Computed values

formula; symmetry; system; method; remark; result
Ba2SrRuO6; R-3; fluorine replacing oxygen, substituted fraction x = 1/18; PBEsol; not the ground state; "mean density of states in a window of roughly ±0.4 eV centred on EF 0.364 states/eV per atom; electron spin polarization in an energy window around EF 80.16 %; total magnetic moment per cell 6.998 μ_B; maximum local spin moment 1.271 μ_B"
NiAgCu2Al6; P3m1; iron replacing nickel, substituted fraction x = 1/4; PBEsol; -; mean density of states in a window of roughly ±0.4 eV centred on EF 0.239 states/eV per atom
Ti2Pt2NiCuAl2; P-4m2; Ga substituting for Cu, 1 in 4; PBEsol; -; mean density of states in a window of roughly ±0.4 eV centred on EF 0.595 states/eV per atom
UPTe; I4/mmm; arsenic replacing phosphorus, substituted fraction x = 1/10; LDA; -; "mean density of states in a window of roughly ±0.4 eV centred on EF 2.107 states/eV per atom; electron spin polarization in an energy window around EF 59.20 %; total magnetic moment per cell 14.49 μ_B; maximum local spin moment 1.326 μ_B"
V5Ru6Si; Cmmm; neutral vanadium-site vacancy (next to 8 Ru and 6 V), supercell of 36 atoms; r2SCAN; -; mean density of states in a window of roughly ±0.4 eV centred on EF 0.870 states/eV per atom
Y3GaSi3; Imm2; neutral Si vacancy (9-fold site), 35-atom cell; PBEsol; -; mean density of states in a window of roughly ±0.4 eV centred on EF 0.542 states/eV per atom
LaSc2NO2; P-3m1; neutral interstitial carbon atom, supercell of 54 atoms; r2SCAN+SOC; -; mean density of states in a window of roughly ±0.4 eV centred on EF 0.214 states/eV per atom
Ti2Ni4CdGa; P4/mmm; -; PBEsol; -; mean density of states in a window of roughly ±0.4 eV centred on EF 0.976 states/eV per atom